Bi2Se3, nanosheet
functional: DFT-PBEsol
theoretical smallest direct gap: 1.232 eV

half-Heusler ScNiBi (#216), ε_biax = -0.8% in the (001) plane
functional: GW (G0W0 from PBE)
theoretical smallest direct gap: 0.847 eV

CdHgS2 (C2)
functional: HSE06@PBE
theoretical smallest direct gap: 1.549 eV

GaIn2AlO6 (#146)
functional: B3LYP
theoretical smallest direct gap: 4.353 eV

alpha-NaOH (Cmcm), at 1.5 GPa
functional: HSE06@PBE
theoretical smallest direct gap: 4.807 eV

InScO3 (#194)
functional: DFT-HSE06
theoretical smallest direct gap: 3.942 eV

Cs3KAg2Sb2 (#6)
functional: HSE06@PBE
theoretical smallest direct gap: 1.633 eV

CsBiF6 (R-3)
functional: DFT (LDA)
theoretical smallest direct gap: 3.183 eV

Ga3PAs2 (#156)
functional: DFT-PBE
theoretical smallest direct gap: 0.523 eV

PbAl2HfO6 (#123)
functional: RPBE
theoretical smallest direct gap: 2.988 eV

Si2N2O (Cmc21), -2% uniaxial strain along [100]
functional: BLYP+D3
theoretical smallest direct gap: 5.240 eV

PbIBr (#129)
functional: HSE06@PBE
theoretical smallest direct gap: 2.583 eV

MgCdZn2O4 (#6), +2.4% strain applied along the [010] axis
functional: HSE06@PBE
theoretical smallest direct gap: 2.322 eV

Mg2SSe (P-4m2), +2.4% biaxial strain in the (001) plane
functional: GW (G0W0 from PBEsol)
theoretical smallest direct gap: 4.127 eV

ordered Ge0.5Si0.5C (#186), fixed SnSiC2 cell
functional: revPBE+D3
theoretical smallest direct gap: 2.557 eV

Bi2Se2Te, nanosheet, strained -1.5% along both in-plane axes
functional: HSE06@PBE
theoretical smallest direct gap: 1.786 eV

ordered Hf0.5Ti0.5O2 (#18)
functional: r²SCAN0
theoretical smallest direct gap: 5.474 eV

Na3SbO3 (#217), pressure: 6 GPa
functional: HSE06@PBE
theoretical smallest direct gap: 4.088 eV

YLuSi2O7 (C2), -0.8% biaxial strain in the (001) plane
functional: SCAN
theoretical smallest direct gap: 5.259 eV

ZnSnF6 (#6), -4.5% (100) biaxial strain, out-of-plane dimension fixed
functional: PBE0@PBE
theoretical smallest direct gap: 5.086 eV

SnZnO2 (Pm)
functional: r²SCAN+D3(BJ)
theoretical smallest direct gap: 0.767 eV

Hf3Ge3N8 (#146)
functional: DFT-PBEsol
theoretical smallest direct gap: 1.398 eV

Nb2O5 (#59)
functional: r²SCAN+rVV10
theoretical smallest direct gap: 3.337 eV
experiment: Nb2O5 (orthorhombic, Pbam): band gap = 3.5 eV

K3Cl2Br (#139), +3% strain applied along the [110] axis
functional: PBE+D3(BJ)
theoretical smallest direct gap: 4.664 eV